Calculated properties

hexagonal Ni2In [P63/mmc], (11-23) surface, no spin by DFT-r2SCAN -> work function 4.37 eV